A neutral Rh vacancy (14-fold site) in LaRh6In5 (Cmmm) (36-atom cell, from the pure elements) was studied in HSE06 (remark: doubtful: it includes the strain energy of another functional's geometry), where its formation enthalpy equals 1.13 eV.
Within r2SCAN, a neutral Nb vacancy in Rb3NbSe3Te (R3m) (32-atom cell, from the pure elements) is found to have a formation enthalpy of 4.22 eV.
Within SOGGA, a neutral Cu antisite on the W site (Cu_W) in W2CuCaO8 (P-1) (36-atom cell, from the pure elements) (remark: doubtful: it includes the strain energy of another functional's geometry) is found to have a formation enthalpy of 10.68 eV.
A neutral N interstitial in Sc8C3Se3O (R-3m) (30-atom cell, from the pure elements) was studied in SevenNet-l3i5 (machine-learned potential), where its formation enthalpy equals -2.88 eV.
A neutral In-on-P antisite (site 2 of 3) in In2PSb (Pm) (24-atom cell, from the pure elements) was studied in LDA (remark: doubtful: it includes the strain energy of another functional's geometry), where its formation enthalpy equals 1.41 eV.
A neutral Br-on-Ni antisite in FrNiBr3 (P63/mmc) (30-atom cell, from the pure elements) was studied in HSE06 (remark: doubtful: it includes the strain energy of another functional's geometry), where its formation enthalpy equals 5.56 eV.
A neutral vanadium antisite on the W site in WV2 (Fd-3m) (24-atom cell, W-rich) was studied in PBEsol, where its formation enthalpy equals 0.32 eV.
Neutral interstitial Se (Se_i) in In5MgSe8 (I-4m2) (28-atom cell, from the pure elements) was studied in LDA (remark: doubtful: it includes the strain energy of another functional's geometry), where its formation enthalpy equals 0.77 eV.
Within BEEF-vdW, a neutral Cu vacancy (V_Cu) (site 1 of 5) in Cu5NiCo2 (Pmm2) (32-atom cell, from the pure elements) (remark: doubtful: it includes the strain energy of another functional's geometry) is found to have a formation enthalpy of 0.70 eV.
Neutral interstitial C (C_i) in V2Ta2CN3 (P3m1) (32-atom cell, from the pure elements) was studied in HSE06 (remark: doubtful: it includes the strain energy of another functional's geometry), where its formation enthalpy equals 0.82 eV.
A neutral Ir antisite on the Ni site (Ir_Ni) in Al4Cu2NiIr (Cmm2) (32-atom cell, from the pure elements) was studied in r²SCAN+rVV10, where its formation enthalpy equals -1.40 eV.
A neutral Zn vacancy (V_Zn) in Al2ZnPdSc4 (R-3m) (32-atom cell, from the pure elements) was studied in PBEsol, where its formation enthalpy equals 1.83 eV.
Within LDA, a neutral Se antisite on the Si site (Se_Si) in Y8Si3Te3Se (R-3m) (30-atom cell, from the pure elements) (remark: doubtful: it includes the strain energy of another functional's geometry) is found to have a formation enthalpy of -2.24 eV.
Within PET-OMat-S (machine-learned potential), a neutral Fe vacancy (V_Fe) in CoFeTi2Sb2 (I-42d) (24-atom cell, from the pure elements) is found to have a formation enthalpy of 0.73 eV.
A neutral Pt vacancy (V_Pt) in PtTiSi (Pnma) (24-atom cell, from the pure elements) was studied in r2SCAN, where its formation enthalpy equals 2.99 eV.
Within r²SCAN+rVV10, a neutral Ag vacancy (V_Ag) (site 3 of 7) in BiAg14Au (Amm2) (32-atom cell, from the pure elements) is found to have a formation enthalpy of 0.77 eV.